DFT (r2SCAN) gives delta-Ni2Al3 an electron–phonon mass-enhancement parameter λ of 0.13, a partial λ of the lowest three phonon branches relative to λ_tot of 24 %, a SC transition temperature (Tc) of 0.00 K, a superconducting critical temperature T_c (anisotropic calculation) of 0.00 K, an electronic heat capacity coefficient renormalised by electron-phonon coupling of 3.2 mJ/(K² mol of formula units) and a D(E_F) including both spins of 0.24 per eV per atom.

r2SCAN + spin-orbit coupling predicts that hole transport in PrTeCl (P4/nmm, no. 129) (remark: The undoped crystal's own electrons and holes change the coefficient by 10 μV/K or more up to 10¹⁸ per cm³ at 600 K and up to 10¹⁹ at 900 K, and the second set's often at heavier doping and lower temperature too. Those values hang on the gap, and on giving electrons and holes the same relaxation time. r2SCAN usually makes a gap too narrow. In the DFT code and without spin-orbit coupling, HSE06 gives these bands a gap of 1.01 eV) has a S (900 K, doping 1e+18 cm⁻³) of 11 uV/K, a S (900 K, doping 1e+19 cm⁻³) of 300 uV/K, a S (900 K, doping 1e+20 cm⁻³) of 211 uV/K and a S (900 K, doping 1e+21 cm⁻³) of 80 uV/K.

DFT (r2SCAN) predicts that SrMg2Al2N4 (Cm, no. 8) has a one-dimensional r.m.s. amplitude of vibration of strontium atoms at 0 K of 0.040 Å, a one-dimensional r.m.s. amplitude of vibration of magnesium atoms at 0 K of 0.048 Å, a one-dimensional r.m.s. amplitude of vibration of aluminum atoms at 0 K of 0.043 Å and a one-dimensional r.m.s. amplitude of vibration of nitrogen atoms at 0 K of 0.053 Å.

r2SCAN + spin-orbit coupling predicts that spinel Y2ZnSe4 (remark: The undoped crystal's own electrons and holes change the coefficient by 10 μV/K or more up to 10¹⁸ per cm³ at 600 K and up to 10¹⁹ at 900 K, and the second set's often at heavier doping and lower temperature too. Those values, of which some even have their sign reversed, hang on the gap, and on giving electrons and holes the same relaxation time. r2SCAN usually makes a gap too narrow. HSE06 gives these bands a gap of 0.91 eV) has an intrinsic electron or hole concentration at 300 K of 4.4e+14 cm⁻³, an intrinsic electron or hole concentration at 600 K of 1.8e+17 cm⁻³ and an intrinsic electron or hole concentration at 900 K of 1.9e+18 cm⁻³.

r2SCAN and r2SCAN+rVV10 gives BiCu2AlSe4 (I-42m, no. 121) a largest linear electro-optic coefficient of 3.05 pm/V, a maximum electro-optic figure of merit n³r of 88.9 pm/V and a maximum n³r/ε with ε along the applied field of 6.13 pm/V.

r2SCAN+rVV10 and r2SCAN predicts that Bi3InSe6 (R3m, no. 160) has a dimensionless Fröhlich coupling strength for electrons of 0.567, a polaron binding energy E_pol (electron) of 10 meV, a polaronic electron mass of 0.19 m_0, a Fröhlich coupling constant α for holes of 1.02, a h⁺ polaron binding energy of 19 meV and a polaronic hole mass of 0.66 m_0.

HSE06 + spin-orbit coupling predicts that electron carriers in Sr4RhNbO8 (Cmmm, no. 65) has a S (600 K, doping 1e+18 cm⁻³) of -561 uV/K, a S (600 K, doping 1e+19 cm⁻³) of -363 uV/K, a S (600 K, doping 1e+20 cm⁻³) of -167 uV/K and a S (600 K, doping 1e+21 cm⁻³) of -45 uV/K.

r2SCAN + spin-orbit coupling predicts that hole transport in C6H4CdN4S2 (P21/m, no. 11) has a S (300 K, doping 1e+18 cm⁻³) of 659 uV/K, a S (300 K, doping 1e+19 cm⁻³) of 461 uV/K, a S (300 K, doping 1e+20 cm⁻³) of 269 uV/K and a S (300 K, doping 1e+21 cm⁻³) of 106 uV/K.

DFT (r2SCAN) predicts that bromellite (BeO) (temp. 600 K) has a phonon thermal conductivity (κ_ph) of 140 W/(m K), a lattice contribution to thermal conductivity in the isotopically pure limit of 140 W/(m K), a lattice contribution to the thermal conductivity with 100 nm grains of 97 W/(m K), a lattice component of thermal diffusivity of 29 mm²/s, a C_V of 4.97 MJ/(m³ K) and a heat-capacity-weighted anharmonic phonon linewidth as a percentage of frequency of 0.73.

HSE06 + spin-orbit coupling gives holes in CsLi2Cl3 (Pbcn) a S (600 K, doping 1e+18 cm⁻³) of 775 uV/K, a S (600 K, doping 1e+19 cm⁻³) of 577 uV/K, a S (600 K, doping 1e+20 cm⁻³) of 379 uV/K and a S (600 K, doping 1e+21 cm⁻³) of 192 uV/K.

DFT (r2SCAN) predicts that VCr2C (Cmcm, no. 63) has a one-dimensional r.m.s. amplitude of vibration of vanadium atoms at 298 K of 0.062 Å, a one-dimensional r.m.s. amplitude of vibration of chromium atoms at 298 K of 0.052 Å and a one-dimensional r.m.s. amplitude of vibration of carbon atoms at 298 K of 0.067 Å.

DFT (r2SCAN) predicts that NH4MnAs3S6 (R3, no. 146) has an energy above the ground-state hull of 0.0 meV/atom, an E_coh of 3.30 eV atom⁻¹ and a mass density of 2.96 g cm⁻³.